r²SCAN+D3(BJ)-ATM predicts that the point defect P_O (5-fold site) in monoclinic Ba2LaNbO6 (C2/m) (1 in 24) (remark: doubtful: it includes the strain energy of another functional's geometry) has a substitution energy of 6.77 eV. vdW-DF-cx gives the point defect Vac_Sn× (site 2 of 3) in trigonal Pb3Sn3SSe5 (P3m1) (36-atom cell, from the pure elements) (remark: doubtful: it includes the strain energy of another functional's geometry) a defect formation energy of 1.68 eV. r²SCAN+D3(BJ) gives trigonal Zr3S5Te (P31m) an energy of formation of -1.73 eV/atom. hybrid DFT (HSE06) gives the point defect C_P in tetragonal ordered AlP0.8Sb0.2 (I-4) (1 in 16) a calculated widest gap near the Fermi level of 1.864 eV and a calculated gap between filled and empty levels of 0.000 eV. optPBE-vdW gives Ni substituting for Ga in TlSe-type InGaTe2 (I4/mcm) (1 in 8) (remark: doubtful: the moment doesn't fit the electron count, so bands are partly filled on this k-mesh) a net spin moment of the cell of 1.831 μB and a largest spin moment on one atom of 0.872 μB. hybrid DFT (HSE06) predicts that the point defect Vac_Rh× in hexagonal Ta4Rh3 (P6/mmm) (28-atom cell) has a density of states within about 0.4 eV of the Fermi level of 0.573 states/eV per atom. HSE12 predicts that the (11-20) surface of InAl2BAs4 (R3m) (3.9 Å film) has a calculated band gap of 2.48 eV. hybrid DFT (HSE06) gives the (10-10) surface of Sr3AuIn3Ge2 (P-62m) (19.6 Å film) a work function of 2.84 eV.